According to r2SCAN+U+rVV10, Cu2PtF6 in C2/c has a Cu 3d partial density of states at the Fermi level per eV per Cu atom of 0.85, a Pt 5d partial density of states at the Fermi level per eV per Pt atom of 0.34 and a F 2p partial density of states at the Fermi level per eV per F atom of 0.047.
At the DFT-r2SCAN level, NbV6W in Amm2 shows a Drude plasma frequency of 4.55 eV, a square root of the mean-square Fermi velocity of 2.97 ×10⁵ m/s, a ρ0λ product of 7.72 ×10⁻¹⁶ Ω m², a min. plasma freq. of 3.22 eV, a highest plasma frequency ωp in any direction of 6.01 eV and a ρλ product along the best axis of 4.62 ×10⁻¹⁶ Ω m².
At the DFT-HSE06 level, PtP2O7 in P21/c shows a theoretical Eg (direct) of 3.35 eV, a theoretical band-gap energy (incl. SOC) of 3.41 eV and a theoretical direct band gap with SOC of 3.41 eV.
According to r2SCAN+rVV10, TiTeS in P21/m has a mean atoms-in-molecules (AIM) charge on Ti of 1.66 e, a mean atoms-in-molecules (AIM) charge on Te of -0.65 e and a mean atoms-in-molecules (AIM) charge on S of -1.01 e.
At the DFT-HSE06 level, ammonium fluoride-III shows a theoretical energy gap of 8.9 eV.
At the DFT-r2SCAN level, TcPt3 in I4/mmm shows a net magnetization of 0.0 μB per atom.
At the r2SCAN+rVV10 level, C8H12I2 in C2/c shows a modulus of elasticity in shear of 4.7 GPa, a Young's modulus of 12.1 GPa, a lateral contraction ratio ν of 0.27, a mass density of 2.36 g/cm^3, a modulus of hydrostatic compression of 8.7 GPa and a universal anisotropy index A^U of 1.7.
According to r2SCAN+rVV10, MnSb4 in C2/m has an atomic volume of 29 Å3/atom.